When CsSnPBr6 (P312) is calculated with vdW-DF-cx, the direction-averaged hole mass m<sub>h</sub> (harmonic mean) is 5.001 mₑ.